Relaxed structures from a DFT study of these cases:
- a 2-atom Re cluster on Ag(111)
- a single Re adatom on Ag(111)
- a 3-atom Re cluster on Ag(111)
- a 4-atom Re cluster on Ag(111)
- a 5-atom Re cluster on Ag(111)
- a 6-atom Re cluster on Ag(111)

They can include metastable forms and reference structures, such as a clean host or a free molecule. Learned potentials proposed many of the starting structures, and made any amorphous part.

A slab (Ag64Re, net moment 4.7 μB), relaxed in r2SCAN+rVV10 with the first 32 atoms held:
65
Lattice="11.5315 0 0 5.7657 9.9866 0 0 0 25.6" pbc="T T F"
Ag 1.441 0.832 2
Ag 4.324 0.832 2
Ag 7.207 0.832 2
Ag 10.09 0.832 2
Ag 2.883 3.329 2
Ag 5.766 3.329 2
Ag 8.649 3.329 2
Ag 11.532 3.329 2
Ag 4.324 5.826 2
Ag 7.207 5.826 2
Ag 10.09 5.826 2
Ag 12.973 5.826 2
Ag 5.766 8.322 2
Ag 8.649 8.322 2
Ag 11.532 8.322 2
Ag 14.414 8.322 2
Ag 2.883 1.664 4.354
Ag 5.766 1.664 4.354
Ag 8.649 1.664 4.354
Ag 11.532 1.664 4.354
Ag 4.324 4.161 4.354
Ag 7.207 4.161 4.354
Ag 10.09 4.161 4.354
Ag 12.973 4.161 4.354
Ag 5.766 6.658 4.354
Ag 8.649 6.658 4.354
Ag 11.532 6.658 4.354
Ag 14.414 6.658 4.354
Ag 7.207 9.154 4.354
Ag 10.09 9.154 4.354
Ag 12.973 9.154 4.354
Ag 15.856 9.154 4.354
Ag 2.874 0 6.683
Ag 5.767 0 6.682
Ag 1.437 2.489 6.683
Ag 4.321 2.494 6.674
Ag 7.204 2.489 6.682
Ag 10.086 2.496 6.666
Ag 2.883 4.994 6.682
Ag 5.758 4.994 6.682
Ag 8.644 4.99 6.667
Ag 11.529 4.991 6.668
Ag 7.205 7.487 6.667
Ag 10.086 7.489 6.668
Ag 12.969 7.487 6.667
Ag 15.852 7.49 6.672
Ag 14.413 9.983 6.672
Ag 17.291 9.983 6.672
Ag 1.428 0.824 9.041
Ag 4.32 0.833 9.011
Ag 7.211 0.825 9.041
Ag 10.085 0.894 8.999
Ag 2.882 3.324 9.011
Ag 5.758 3.324 9.012
Ag 8.639 3.34 9.011
Ag 11.532 3.34 9.01
Ag 4.32 5.831 9.04
Ag 7.212 5.811 9.011
Ag 10.085 5.823 9.004
Ag 12.96 5.812 9.01
Ag 5.816 8.287 9.001
Ag 8.658 8.317 9.01
Ag 11.513 8.317 9.01
Ag 14.356 8.288 9.001
Re 15.852 9.157 11.095

A slab (Ag64Re, net moment 4.7 μB), relaxed in r2SCAN+rVV10 with the first 32 atoms held:
65
Lattice="11.5315 0 0 5.7657 9.9866 0 0 0 25.6" pbc="T T F"
Ag 1.441 0.832 2
Ag 4.324 0.832 2
Ag 7.207 0.832 2
Ag 10.09 0.832 2
Ag 2.883 3.329 2
Ag 5.766 3.329 2
Ag 8.649 3.329 2
Ag 11.532 3.329 2
Ag 4.324 5.826 2
Ag 7.207 5.826 2
Ag 10.09 5.826 2
Ag 12.973 5.826 2
Ag 5.766 8.322 2
Ag 8.649 8.322 2
Ag 11.532 8.322 2
Ag 14.414 8.322 2
Ag 2.883 1.664 4.354
Ag 5.766 1.664 4.354
Ag 8.649 1.664 4.354
Ag 11.532 1.664 4.354
Ag 4.324 4.161 4.354
Ag 7.207 4.161 4.354
Ag 10.09 4.161 4.354
Ag 12.973 4.161 4.354
Ag 5.766 6.658 4.354
Ag 8.649 6.658 4.354
Ag 11.532 6.658 4.354
Ag 14.414 6.658 4.354
Ag 7.207 9.154 4.354
Ag 10.09 9.154 4.354
Ag 12.973 9.154 4.354
Ag 15.856 9.154 4.354
Ag 4.321 2.49 6.679
Ag 7.202 2.495 6.672
Ag 10.087 2.496 6.675
Ag 12.971 2.495 6.672
Ag 5.766 4.993 6.679
Ag 8.644 4.993 6.673
Ag 11.529 4.993 6.673
Ag 14.407 4.993 6.679
Ag 7.205 7.486 6.673
Ag 10.086 7.487 6.67
Ag 12.967 7.485 6.674
Ag 15.852 7.486 6.672
Ag 5.763 9.984 6.676
Ag 8.647 9.984 6.673
Ag 11.525 9.984 6.674
Ag 14.409 9.983 6.675
Ag 1.429 0.842 9.011
Ag 4.32 0.822 9.038
Ag 7.21 0.841 9.01
Ag 10.085 0.829 9.01
Ag 2.881 3.328 9.011
Ag 5.758 3.328 9.01
Ag 8.637 3.313 9.01
Ag 11.534 3.313 9.011
Ag 4.32 5.819 9.01
Ag 7.21 5.827 9.037
Ag 10.087 5.757 9.004
Ag 12.962 5.826 9.037
Ag 5.746 8.32 9.01
Ag 14.424 8.32 9.01
Ag 8.586 8.354 9.002
Ag 11.582 8.351 9.004
Re 10.08 7.488 11.098

A slab (Ag64Re, net moment 4.4 μB), relaxed in RPBE with the first 32 atoms held:
65
Lattice="11.9102 0 0 5.9551 10.3145 0 0 0 26.4407" pbc="T T F"
Ag 1.488 0.859 2.066
Ag 4.466 0.859 2.066
Ag 7.444 0.859 2.066
Ag 10.421 0.859 2.066
Ag 2.978 3.438 2.066
Ag 5.955 3.438 2.066
Ag 8.933 3.438 2.066
Ag 11.911 3.438 2.066
Ag 4.466 6.017 2.066
Ag 7.444 6.017 2.066
Ag 10.421 6.017 2.066
Ag 13.399 6.017 2.066
Ag 5.955 8.595 2.066
Ag 8.933 8.595 2.066
Ag 11.911 8.595 2.066
Ag 14.887 8.595 2.066
Ag 2.978 1.719 4.497
Ag 5.955 1.719 4.497
Ag 8.933 1.719 4.497
Ag 11.911 1.719 4.497
Ag 4.466 4.298 4.497
Ag 7.444 4.298 4.497
Ag 10.421 4.298 4.497
Ag 13.399 4.298 4.497
Ag 5.955 6.877 4.497
Ag 8.933 6.877 4.497
Ag 11.911 6.877 4.497
Ag 14.887 6.877 4.497
Ag 7.444 9.455 4.497
Ag 10.421 9.455 4.497
Ag 13.399 9.455 4.497
Ag 16.377 9.455 4.497
Ag 2.971 0.002 6.892
Ag 5.959 0.002 6.892
Ag 1.488 2.572 6.892
Ag 4.465 2.578 6.883
Ag 7.443 2.572 6.892
Ag 10.421 2.573 6.883
Ag 2.981 5.16 6.892
Ag 5.949 5.16 6.892
Ag 8.931 5.156 6.875
Ag 11.91 5.156 6.875
Ag 7.438 7.738 6.883
Ag 10.421 7.736 6.876
Ag 13.403 7.738 6.884
Ag 16.376 7.741 6.888
Ag 14.892 10.311 6.888
Ag 17.86 10.311 6.888
Ag 1.48 0.854 9.324
Ag 4.465 0.863 9.295
Ag 7.45 0.855 9.324
Ag 10.42 0.925 9.305
Ag 2.98 3.435 9.295
Ag 5.95 3.435 9.295
Ag 8.926 3.453 9.291
Ag 11.914 3.453 9.291
Ag 4.465 6.024 9.323
Ag 7.453 6.004 9.291
Ag 10.42 6.016 9.286
Ag 13.387 6.004 9.291
Ag 6.01 8.562 9.306
Ag 8.947 8.591 9.291
Ag 11.893 8.591 9.291
Ag 14.831 8.562 9.306
Re 16.376 9.456 11.404

A slab (Ag64Re, net moment 4.4 μB), relaxed in PBEsol with the first 32 atoms held:
65
Lattice="11.467 0 0 5.7335 9.9307 0 0 0 25.4569" pbc="T T F"
Ag 1.433 0.827 1.989
Ag 4.3 0.827 1.989
Ag 7.167 0.827 1.989
Ag 10.034 0.827 1.989
Ag 2.867 3.31 1.989
Ag 5.734 3.31 1.989
Ag 8.601 3.31 1.989
Ag 11.467 3.31 1.989
Ag 4.3 5.793 1.989
Ag 7.167 5.793 1.989
Ag 10.034 5.793 1.989
Ag 12.901 5.793 1.989
Ag 5.734 8.275 1.989
Ag 8.601 8.275 1.989
Ag 11.467 8.275 1.989
Ag 14.333 8.275 1.989
Ag 2.867 1.655 4.33
Ag 5.734 1.655 4.33
Ag 8.601 1.655 4.33
Ag 11.467 1.655 4.33
Ag 4.3 4.138 4.33
Ag 7.167 4.138 4.33
Ag 10.034 4.138 4.33
Ag 12.901 4.138 4.33
Ag 5.734 6.621 4.33
Ag 8.601 6.621 4.33
Ag 11.467 6.621 4.33
Ag 14.333 6.621 4.33
Ag 7.167 9.103 4.33
Ag 10.034 9.103 4.33
Ag 12.9 9.103 4.33
Ag 15.767 9.103 4.33
Ag 2.86 0.001 6.643
Ag 5.738 0.001 6.643
Ag 1.431 2.476 6.643
Ag 4.299 2.482 6.635
Ag 7.167 2.476 6.643
Ag 10.033 2.483 6.627
Ag 2.87 4.968 6.643
Ag 5.728 4.968 6.643
Ag 8.598 4.964 6.626
Ag 11.467 4.964 6.626
Ag 7.166 7.447 6.627
Ag 10.033 7.449 6.627
Ag 12.899 7.447 6.628
Ag 15.766 7.45 6.634
Ag 14.335 9.928 6.634
Ag 17.197 9.928 6.634
Ag 10.032 0.894 8.943
Ag 8.593 3.324 8.947
Ag 11.471 3.324 8.947
Ag 7.175 5.78 8.947
Ag 10.032 5.792 8.941
Ag 12.889 5.78 8.947
Ag 5.789 8.241 8.944
Ag 14.275 8.241 8.945
Ag 8.614 8.272 8.947
Ag 11.45 8.272 8.947
Ag 1.423 0.821 8.983
Ag 4.299 0.83 8.951
Ag 7.174 0.821 8.983
Ag 2.869 3.307 8.951
Ag 5.729 3.307 8.951
Ag 4.299 5.801 8.982
Re 15.766 9.105 10.966

A slab (Ag64Re2, net moment 0.5 μB), relaxed in r2SCAN+rVV10 with the first 32 atoms held:
66
Lattice="11.5315 0 0 5.7657 9.9866 0 0 0 25.6" pbc="T T F"
Ag 1.441 0.832 2
Ag 4.324 0.832 2
Ag 7.207 0.832 2
Ag 10.09 0.832 2
Ag 2.883 3.329 2
Ag 5.766 3.329 2
Ag 8.649 3.329 2
Ag 11.532 3.329 2
Ag 4.324 5.826 2
Ag 7.207 5.826 2
Ag 10.09 5.826 2
Ag 12.973 5.826 2
Ag 5.766 8.322 2
Ag 8.649 8.322 2
Ag 11.532 8.322 2
Ag 14.414 8.322 2
Ag 2.883 1.664 4.354
Ag 5.766 1.664 4.354
Ag 8.649 1.664 4.354
Ag 11.532 1.664 4.354
Ag 4.324 4.161 4.354
Ag 7.207 4.161 4.354
Ag 10.09 4.161 4.354
Ag 12.973 4.161 4.354
Ag 5.766 6.658 4.354
Ag 8.649 6.658 4.354
Ag 11.532 6.658 4.354
Ag 14.414 6.658 4.354
Ag 7.207 9.154 4.354
Ag 10.09 9.154 4.354
Ag 12.973 9.154 4.354
Ag 15.856 9.154 4.354
Ag 7.23 7.476 6.637
Ag 15.828 7.476 6.646
Ag 0.002 0.003 6.685
Ag 2.866 0 6.698
Ag 5.757 0.006 6.691
Ag 1.435 2.48 6.696
Ag 4.32 2.493 6.684
Ag 7.208 2.494 6.681
Ag 10.089 2.503 6.663
Ag 5.767 4.999 6.694
Ag 8.655 4.994 6.675
Ag 11.536 5.003 6.668
Ag 14.406 4.983 6.672
Ag 10.094 7.502 6.68
Ag 12.985 7.505 6.696
Ag 14.412 9.982 6.686
Ag 5.765 8.169 8.857
Ag 4.305 0.828 9.044
Ag 7.191 0.835 9.032
Ag 10.049 0.927 8.995
Ag 2.878 3.338 9.02
Ag 5.759 3.323 9.018
Ag 8.635 3.355 9.012
Ag 11.527 3.373 9.007
Ag 4.296 5.788 9.027
Ag 7.235 5.802 9.046
Ag 10.105 5.843 9.015
Ag 12.977 5.849 9.016
Ag 8.66 8.305 9.041
Ag 11.548 8.331 9.022
Ag 1.437 0.887 9.104
Ag 14.458 8.342 9.117
Re 16.359 9.354 11.143
Re 6.964 9.071 11.161

A slab (Ag64Re2, net moment 1.2 μB), relaxed in r2SCAN+rVV10 with the first 32 atoms held:
66
Lattice="11.5315 0 0 5.7657 9.9866 0 0 0 25.6" pbc="T T F"
Ag 1.441 0.832 2
Ag 4.324 0.832 2
Ag 7.207 0.832 2
Ag 10.09 0.832 2
Ag 2.883 3.329 2
Ag 5.766 3.329 2
Ag 8.649 3.329 2
Ag 11.532 3.329 2
Ag 4.324 5.826 2
Ag 7.207 5.826 2
Ag 10.09 5.826 2
Ag 12.973 5.826 2
Ag 5.766 8.322 2
Ag 8.649 8.322 2
Ag 11.532 8.322 2
Ag 14.414 8.322 2
Ag 2.883 1.664 4.354
Ag 5.766 1.664 4.354
Ag 8.649 1.664 4.354
Ag 11.532 1.664 4.354
Ag 4.324 4.161 4.354
Ag 7.207 4.161 4.354
Ag 10.09 4.161 4.354
Ag 12.973 4.161 4.354
Ag 5.766 6.658 4.354
Ag 8.649 6.658 4.354
Ag 11.532 6.658 4.354
Ag 14.414 6.658 4.354
Ag 7.207 9.154 4.354
Ag 10.09 9.154 4.354
Ag 12.973 9.154 4.354
Ag 15.856 9.154 4.354
Ag 5.762 0.037 6.623
Ag 8.613 4.975 6.623
Ag 1.441 2.482 6.678
Ag 4.302 2.505 6.676
Ag 7.193 2.503 6.668
Ag 10.087 2.498 6.681
Ag 5.746 5.005 6.676
Ag 11.549 4.983 6.664
Ag 14.389 5.005 6.704
Ag 4.334 7.493 6.678
Ag 7.234 7.492 6.702
Ag 10.098 7.483 6.68
Ag 12.989 7.476 6.664
Ag 5.771 9.981 6.676
Ag 8.658 9.958 6.702
Ag 14.409 9.984 6.681
Ag 10.003 5.634 8.89
Ag 11.65 8.488 8.888
Ag 1.46 0.807 9.014
Ag 10.111 0.816 9.011
Ag 4.321 0.853 9.024
Ag 7.232 0.883 9.016
Ag 5.736 3.342 9.007
Ag 8.614 3.276 9.016
Ag 11.546 3.294 9.027
Ag 2.857 3.351 9.02
Ag 4.289 5.831 9.02
Ag 7.184 5.812 9.024
Ag 5.793 8.313 9.014
Ag 14.448 8.321 9.027
Ag 12.861 5.886 9.156
Ag 8.718 8.278 9.15
Re 10.648 7.165 10.93
Re 10.318 7.346 13.003

A slab (Ag64Re2), relaxed in RPBE with the first 32 atoms held:
66
Lattice="11.9102 0 0 5.9551 10.3145 0 0 0 26.4407" pbc="T T F"
Ag 1.488 0.859 2.066
Ag 4.466 0.859 2.066
Ag 7.444 0.859 2.066
Ag 10.421 0.859 2.066
Ag 2.978 3.438 2.066
Ag 5.955 3.438 2.066
Ag 8.933 3.438 2.066
Ag 11.911 3.438 2.066
Ag 4.466 6.017 2.066
Ag 7.444 6.017 2.066
Ag 10.421 6.017 2.066
Ag 13.399 6.017 2.066
Ag 5.955 8.595 2.066
Ag 8.933 8.595 2.066
Ag 11.911 8.595 2.066
Ag 14.887 8.595 2.066
Ag 2.978 1.719 4.497
Ag 5.955 1.719 4.497
Ag 8.933 1.719 4.497
Ag 11.911 1.719 4.497
Ag 4.466 4.298 4.497
Ag 7.444 4.298 4.497
Ag 10.421 4.298 4.497
Ag 13.399 4.298 4.497
Ag 5.955 6.877 4.497
Ag 8.933 6.877 4.497
Ag 11.911 6.877 4.497
Ag 14.887 6.877 4.497
Ag 7.444 9.455 4.497
Ag 10.421 9.455 4.497
Ag 13.399 9.455 4.497
Ag 16.377 9.455 4.497
Ag 5.953 0.008 6.899
Ag 1.484 2.563 6.898
Ag 4.462 2.575 6.889
Ag 7.448 2.575 6.888
Ag 10.427 2.566 6.892
Ag 5.955 5.161 6.898
Ag 8.945 5.152 6.878
Ag 11.911 5.175 6.871
Ag 14.876 5.151 6.877
Ag 7.465 7.724 6.856
Ag 16.353 7.724 6.859
Ag 10.412 7.755 6.902
Ag 13.411 7.756 6.905
Ag 5.958 10.312 6.908
Ag 8.919 10.313 6.909
Ag 14.899 10.311 6.907
Ag 5.955 8.401 9.165
Ag 4.463 0.855 9.319
Ag 7.442 0.856 9.316
Ag 10.397 0.947 9.346
Ag 5.954 3.424 9.297
Ag 2.979 3.454 9.296
Ag 8.93 3.454 9.292
Ag 11.911 3.503 9.278
Ag 4.432 5.966 9.307
Ag 7.478 5.966 9.308
Ag 10.428 6.044 9.296
Ag 13.397 6.044 9.295
Ag 11.911 8.604 9.304
Ag 1.507 0.941 9.368
Ag 8.902 8.59 9.384
Ag 14.928 8.595 9.406
Re 7.039 9.512 11.49
Re 16.802 9.556 11.475

A slab (Ag64Re2, net moment 1.5 μB), relaxed in PBEsol with the first 32 atoms held:
66
Lattice="11.467 0 0 5.7335 9.9307 0 0 0 25.4569" pbc="T T F"
Ag 1.433 0.827 1.989
Ag 4.3 0.827 1.989
Ag 7.167 0.827 1.989
Ag 10.034 0.827 1.989
Ag 2.867 3.31 1.989
Ag 5.734 3.31 1.989
Ag 8.601 3.31 1.989
Ag 11.467 3.31 1.989
Ag 4.3 5.793 1.989
Ag 7.167 5.793 1.989
Ag 10.034 5.793 1.989
Ag 12.901 5.793 1.989
Ag 5.734 8.275 1.989
Ag 8.601 8.275 1.989
Ag 11.467 8.275 1.989
Ag 14.333 8.275 1.989
Ag 2.867 1.655 4.33
Ag 5.734 1.655 4.33
Ag 8.601 1.655 4.33
Ag 11.467 1.655 4.33
Ag 4.3 4.138 4.33
Ag 7.167 4.138 4.33
Ag 10.034 4.138 4.33
Ag 12.901 4.138 4.33
Ag 5.734 6.621 4.33
Ag 8.601 6.621 4.33
Ag 11.467 6.621 4.33
Ag 14.333 6.621 4.33
Ag 7.167 9.103 4.33
Ag 10.034 9.103 4.33
Ag 12.9 9.103 4.33
Ag 15.767 9.103 4.33
Ag 0.003 0.006 6.645
Ag 5.728 0.009 6.65
Ag 4.297 2.483 6.64
Ag 7.17 2.482 6.64
Ag 10.036 2.485 6.631
Ag 8.608 4.965 6.633
Ag 11.47 4.979 6.626
Ag 14.324 4.955 6.631
Ag 7.191 7.433 6.599
Ag 15.737 7.432 6.602
Ag 10.036 7.464 6.641
Ag 2.851 0.001 6.658
Ag 1.428 2.465 6.659
Ag 5.736 4.974 6.655
Ag 12.91 7.464 6.651
Ag 14.341 9.927 6.652
Ag 5.725 8.127 8.787
Ag 11.467 3.362 8.945
Ag 4.286 0.832 8.978
Ag 7.156 0.836 8.97
Ag 10.004 0.932 8.965
Ag 2.863 3.321 8.959
Ag 5.73 3.31 8.954
Ag 8.588 3.342 8.95
Ag 4.266 5.757 8.967
Ag 7.197 5.778 8.986
Ag 10.046 5.817 8.95
Ag 12.901 5.818 8.953
Ag 8.606 8.273 8.994
Ag 11.48 8.29 8.957
Ag 1.439 0.884 9.058
Ag 14.363 8.29 9.05
Re 16.235 9.261 11.028
Re 6.857 9.021 11.057

A slab (Ag64Re2, net moment 1 μB), relaxed in RPBE with the first 32 atoms held:
66
Lattice="11.9102 0 0 5.9551 10.3145 0 0 0 26.4407" pbc="T T F"
Ag 1.488 0.859 2.066
Ag 4.466 0.859 2.066
Ag 7.444 0.859 2.066
Ag 10.421 0.859 2.066
Ag 2.978 3.438 2.066
Ag 5.955 3.438 2.066
Ag 8.933 3.438 2.066
Ag 11.911 3.438 2.066
Ag 4.466 6.017 2.066
Ag 7.444 6.017 2.066
Ag 10.421 6.017 2.066
Ag 13.399 6.017 2.066
Ag 5.955 8.595 2.066
Ag 8.933 8.595 2.066
Ag 11.911 8.595 2.066
Ag 14.887 8.595 2.066
Ag 2.978 1.719 4.497
Ag 5.955 1.719 4.497
Ag 8.933 1.719 4.497
Ag 11.911 1.719 4.497
Ag 4.466 4.298 4.497
Ag 7.444 4.298 4.497
Ag 10.421 4.298 4.497
Ag 13.399 4.298 4.497
Ag 5.955 6.877 4.497
Ag 8.933 6.877 4.497
Ag 11.911 6.877 4.497
Ag 14.887 6.877 4.497
Ag 7.444 9.455 4.497
Ag 10.421 9.455 4.497
Ag 13.399 9.455 4.497
Ag 16.377 9.455 4.497
Ag 5.953 0.03 6.844
Ag 8.906 5.144 6.844
Ag 1.491 2.566 6.89
Ag 4.446 2.586 6.888
Ag 7.43 2.586 6.876
Ag 10.422 2.581 6.892
Ag 5.938 5.171 6.888
Ag 11.925 5.152 6.884
Ag 14.858 5.174 6.92
Ag 4.478 7.74 6.89
Ag 7.478 7.74 6.919
Ag 10.434 7.728 6.896
Ag 13.411 7.725 6.884
Ag 5.964 10.309 6.887
Ag 8.946 10.282 6.918
Ag 14.886 10.313 6.892
Ag 10.333 5.818 9.209
Ag 12.038 8.771 9.208
Ag 1.511 0.834 9.3
Ag 10.448 0.844 9.296
Ag 4.467 0.881 9.313
Ag 7.476 0.916 9.296
Ag 8.9 3.382 9.296
Ag 11.928 3.403 9.309
Ag 2.954 3.464 9.307
Ag 5.927 3.454 9.293
Ag 4.432 6.024 9.307
Ag 7.425 6.005 9.313
Ag 5.988 8.588 9.3
Ag 14.926 8.597 9.31
Ag 13.263 6.095 9.483
Ag 9.025 8.541 9.475
Re 10.982 7.413 11.293
Re 10.73 7.558 13.381

A slab (Ag64Re2, net moment 0.8 μB), relaxed in PBEsol with the first 32 atoms held:
66
Lattice="11.467 0 0 5.7335 9.9307 0 0 0 25.4569" pbc="T T F"
Ag 1.433 0.827 1.989
Ag 4.3 0.827 1.989
Ag 7.167 0.827 1.989
Ag 10.034 0.827 1.989
Ag 2.867 3.31 1.989
Ag 5.734 3.31 1.989
Ag 8.601 3.31 1.989
Ag 11.467 3.31 1.989
Ag 4.3 5.793 1.989
Ag 7.167 5.793 1.989
Ag 10.034 5.793 1.989
Ag 12.901 5.793 1.989
Ag 5.734 8.275 1.989
Ag 8.601 8.275 1.989
Ag 11.467 8.275 1.989
Ag 14.333 8.275 1.989
Ag 2.867 1.655 4.33
Ag 5.734 1.655 4.33
Ag 8.601 1.655 4.33
Ag 11.467 1.655 4.33
Ag 4.3 4.138 4.33
Ag 7.167 4.138 4.33
Ag 10.034 4.138 4.33
Ag 12.901 4.138 4.33
Ag 5.734 6.621 4.33
Ag 8.601 6.621 4.33
Ag 11.467 6.621 4.33
Ag 14.333 6.621 4.33
Ag 7.167 9.103 4.33
Ag 10.034 9.103 4.33
Ag 12.9 9.103 4.33
Ag 15.767 9.103 4.33
Ag 5.731 0.029 6.598
Ag 8.598 0.001 6.64
Ag 1.437 2.473 6.639
Ag 4.282 2.49 6.639
Ag 7.153 2.491 6.628
Ag 10.032 2.485 6.64
Ag 5.718 4.979 6.639
Ag 8.574 4.954 6.598
Ag 11.481 4.96 6.628
Ag 10.044 7.443 6.64
Ag 12.913 7.44 6.629
Ag 4.311 7.451 6.639
Ag 5.74 9.928 6.639
Ag 14.309 4.981 6.663
Ag 7.193 7.452 6.659
Ag 8.611 9.908 6.659
Ag 5.708 3.326 8.949
Ag 9.964 5.622 8.865
Ag 11.582 8.424 8.866
Ag 1.451 0.811 8.954
Ag 4.299 0.845 8.971
Ag 10.055 0.817 8.953
Ag 7.192 0.876 8.952
Ag 2.845 3.335 8.96
Ag 8.572 3.266 8.952
Ag 11.482 3.279 8.96
Ag 4.269 5.801 8.96
Ag 7.152 5.787 8.972
Ag 5.757 8.271 8.954
Ag 14.37 8.28 8.96
Ag 12.789 5.859 9.088
Ag 8.652 8.247 9.069
Re 10.491 7.185 10.901
Re 10.343 7.265 12.956

A slab (Ag64Re3, net moment 3.8 μB), relaxed in r2SCAN+rVV10 with the first 32 atoms held:
67
Lattice="11.5315 0 0 5.7657 9.9866 0 0 0 25.6" pbc="T T F"
Ag 1.441 0.832 2
Ag 4.324 0.832 2
Ag 7.207 0.832 2
Ag 10.09 0.832 2
Ag 2.883 3.329 2
Ag 5.766 3.329 2
Ag 8.649 3.329 2
Ag 11.532 3.329 2
Ag 4.324 5.826 2
Ag 7.207 5.826 2
Ag 10.09 5.826 2
Ag 12.973 5.826 2
Ag 5.766 8.322 2
Ag 8.649 8.322 2
Ag 11.532 8.322 2
Ag 14.414 8.322 2
Ag 2.883 1.664 4.354
Ag 5.766 1.664 4.354
Ag 8.649 1.664 4.354
Ag 11.532 1.664 4.354
Ag 4.324 4.161 4.354
Ag 7.207 4.161 4.354
Ag 10.09 4.161 4.354
Ag 12.973 4.161 4.354
Ag 5.766 6.658 4.354
Ag 8.649 6.658 4.354
Ag 11.532 6.658 4.354
Ag 14.414 6.658 4.354
Ag 7.207 9.154 4.354
Ag 10.09 9.154 4.354
Ag 12.973 9.154 4.354
Ag 15.856 9.154 4.354
Ag 2.884 0.058 6.621
Ag 7.166 7.461 6.621
Ag 10.145 7.468 6.622
Ag 5.74 0.017 6.715
Ag 8.648 0.005 6.691
Ag 4.319 2.471 6.722
Ag 7.217 2.504 6.691
Ag 10.097 2.493 6.691
Ag 12.955 2.527 6.663
Ag 2.888 4.996 6.682
Ag 5.758 4.962 6.662
Ag 8.681 5.015 6.712
Ag 11.519 5.019 6.722
Ag 4.358 7.497 6.721
Ag 13.013 7.499 6.664
Ag 5.774 9.956 6.714
Ag 8.653 8.326 8.678
Ag 7.214 0.834 9.033
Ag 10.101 0.837 9.033
Ag 1.399 0.943 8.98
Ag 2.883 3.337 9.03
Ag 5.74 3.271 9.025
Ag 8.655 3.336 9.032
Ag 11.502 3.393 9.027
Ag 7.146 5.733 8.976
Ag 4.332 5.821 9.03
Ag 12.988 5.834 9.03
Ag 11.656 8.316 8.982
Ag 14.494 8.329 9.026
Ag 4.293 0.772 9.306
Ag 10.063 5.897 9.298
Ag 5.849 8.325 9.3
Re 7.995 7.161 11.129
Re 9.987 8.336 11.131
Re 7.973 9.476 11.132

A slab (Ag64Re3, net moment 4 μB), relaxed in r2SCAN+rVV10 with the first 32 atoms held:
67
Lattice="11.5315 0 0 5.7657 9.9866 0 0 0 25.6" pbc="T T F"
Ag 1.441 0.832 2
Ag 4.324 0.832 2
Ag 7.207 0.832 2
Ag 10.09 0.832 2
Ag 2.883 3.329 2
Ag 5.766 3.329 2
Ag 8.649 3.329 2
Ag 11.532 3.329 2
Ag 4.324 5.826 2
Ag 7.207 5.826 2
Ag 10.09 5.826 2
Ag 12.973 5.826 2
Ag 5.766 8.322 2
Ag 8.649 8.322 2
Ag 11.532 8.322 2
Ag 14.414 8.322 2
Ag 2.883 1.664 4.354
Ag 5.766 1.664 4.354
Ag 8.649 1.664 4.354
Ag 11.532 1.664 4.354
Ag 4.324 4.161 4.354
Ag 7.207 4.161 4.354
Ag 10.09 4.161 4.354
Ag 12.973 4.161 4.354
Ag 5.766 6.658 4.354
Ag 8.649 6.658 4.354
Ag 11.532 6.658 4.354
Ag 14.414 6.658 4.354
Ag 7.207 9.154 4.354
Ag 10.09 9.154 4.354
Ag 12.973 9.154 4.354
Ag 15.856 9.154 4.354
Ag 2.889 0.003 6.694
Ag 11.526 0.003 6.694
Ag 1.441 2.493 6.682
Ag 4.318 2.488 6.668
Ag 7.208 2.496 6.681
Ag 10.097 2.487 6.668
Ag 2.889 4.99 6.689
Ag 5.77 5.003 6.668
Ag 8.644 5.004 6.668
Ag 11.525 4.99 6.689
Ag 4.328 7.492 6.682
Ag 7.207 7.483 6.694
Ag 10.087 7.492 6.682
Ag 12.973 7.497 6.69
Ag 11.52 9.985 6.668
Ag 14.426 9.985 6.668
Ag 7.207 0.699 8.949
Ag 8.763 3.395 8.949
Ag 1.443 0.823 9.028
Ag 2.852 3.322 9.034
Ag 11.563 3.322 9.036
Ag 5.652 3.394 8.95
Ag 12.973 5.825 9.018
Ag 4.315 5.856 9.034
Ag 10.1 5.856 9.035
Ag 5.774 8.326 9.028
Ag 8.641 8.326 9.028
Ag 11.51 8.298 9.035
Ag 14.436 8.299 9.036
Ag 4.327 0.833 9.097
Ag 10.091 0.832 9.094
Ag 7.207 5.823 9.097
Re 6.052 1.829 11.201
Re 8.372 1.824 11.195
Re 7.208 3.832 11.2

A slab (Ag64Re3, net moment 3.1 μB), relaxed in RPBE with the first 32 atoms held:
67
Lattice="11.9102 0 0 5.9551 10.3145 0 0 0 26.4407" pbc="T T F"
Ag 1.488 0.859 2.066
Ag 4.466 0.859 2.066
Ag 7.444 0.859 2.066
Ag 10.421 0.859 2.066
Ag 2.978 3.438 2.066
Ag 5.955 3.438 2.066
Ag 8.933 3.438 2.066
Ag 11.911 3.438 2.066
Ag 4.466 6.017 2.066
Ag 7.444 6.017 2.066
Ag 10.421 6.017 2.066
Ag 13.399 6.017 2.066
Ag 5.955 8.595 2.066
Ag 8.933 8.595 2.066
Ag 11.911 8.595 2.066
Ag 14.887 8.595 2.066
Ag 2.978 1.719 4.497
Ag 5.955 1.719 4.497
Ag 8.933 1.719 4.497
Ag 11.911 1.719 4.497
Ag 4.466 4.298 4.497
Ag 7.444 4.298 4.497
Ag 10.421 4.298 4.497
Ag 13.399 4.298 4.497
Ag 5.955 6.877 4.497
Ag 8.933 6.877 4.497
Ag 11.911 6.877 4.497
Ag 14.887 6.877 4.497
Ag 7.444 9.455 4.497
Ag 10.421 9.455 4.497
Ag 13.399 9.455 4.497
Ag 16.377 9.455 4.497
Ag 2.97 0.057 6.825
Ag 7.397 7.701 6.825
Ag 10.475 7.713 6.825
Ag 5.92 0.011 6.928
Ag 8.929 0.001 6.899
Ag 4.455 2.547 6.932
Ag 7.447 2.581 6.899
Ag 10.422 2.574 6.899
Ag 13.374 2.604 6.877
Ag 5.946 5.123 6.877
Ag 2.977 5.157 6.893
Ag 8.96 5.181 6.928
Ag 11.889 5.182 6.932
Ag 4.499 7.741 6.932
Ag 13.433 7.745 6.878
Ag 5.962 10.278 6.928
Ag 8.933 8.595 8.935
Ag 7.44 0.854 9.314
Ag 10.427 0.858 9.314
Ag 1.438 0.971 9.28
Ag 2.971 3.44 9.313
Ag 5.918 3.369 9.307
Ag 8.93 3.444 9.314
Ag 11.869 3.504 9.307
Ag 7.372 5.917 9.28
Ag 4.468 6.009 9.313
Ag 13.404 6.021 9.313
Ag 12.032 8.583 9.281
Ag 14.966 8.598 9.307
Ag 4.422 0.784 9.682
Ag 10.378 6.092 9.682
Ag 6.042 8.595 9.682
Re 8.266 7.423 11.437
Re 10.28 8.604 11.437
Re 8.251 9.758 11.437
